Crystal & Symmetry & System & Method & Remark & Result \\
\hline
hydrogenated amorphous silicon carbide (SiC:H) with 42% H (modelled as Si40C44H60) & - & reaction Si-H + HBr → Si-Br + H2 of one molecule with one Si-H bond, at one 1.5 Å bond picked for a low transition state, with the attacked Si bonded to 1 H and 3 C, and the leaving H to 1 Si & r2SCAN+rVV10 & this method missed its lab check on reaction energies; the glass is a bond-switching model & Δ$_{r}$G at 25 °C and gas partial pressures of 1 bar each, with the by-product released as a gas -0.56 eV; Δ$_{r}$G at 400 °C and gas partial pressures of 1 bar each, with the by-product released as a gas -0.47 eV; Δ$_{r}$G at 900 °C and gas partial pressures of 1 bar each, with the by-product released as a gas -0.37 eV \\
solid Fe(C10H16NO2)(hmds) (C10H16NO2 has SMILES CC([O-])=CC(C)=NCC1CCCO1) & - & molecular solid crystallizing in P21/c, primitive cell containing 4 formula units & r2SCAN+rVV10//rev-vdW-DF2 & the same calculation in rev-vdW-DF2 missed its lab check on differences between like compounds & static-lattice sublimation energy 147.5 kJ/mol; ΔH$_{sub}$(298 K) estimated as ΔE$_{static}$ − 2RT 142.6 kJ/mol \\
($\bar{1}$11)-oriented monoclinic ZrO$_{2}$ after surface hydroxylation (4.5 × 10¹⁴ OH/cm² in bridging sites) & - & surface Zr atom (bonded to 7 O, and to F of the adsorbate; 1.2 Å below the adsorbate-free surface's top heavy atom) beside intact adsorbed hexafluorobutadiene, coverage 0.75 × 10¹⁴ cm⁻² & r2SCAN on r2SCAN+rVV10 geometries & - & Bader atomic charge q(Zr) in the electronic ground state 2.69 e; atoms-in-molecules (AIM) charge on Zr with the core vacancy present and its charge counted 2.73 e \\
monoclinic hafnium oxide & P2$_{1}$/c, #14 & $\mathrm{Cu_{i}}$–$\mathrm{Ca_{Hf}}$, charge +2, spin 1/2, about C1 symmetry, nucleus: Cu with 4 O at 1.80 to 1.83 Å, 1 Ca at 2.56 Å and 1 Hf at 2.60 Å, part of the defect, 3.86 Å from the atom with the most spin & HSE06 & transition-metal guests' couplings missed their lab check & isotropic hyperfine coupling constant a$_{iso}$ for ⁶³Cu -2.26 MHz; dipolar ⁶³Cu hyperfine coupling A$_{dip}$ (A∥ = A$_{iso}$ + 2A_dip) 0.29 MHz \\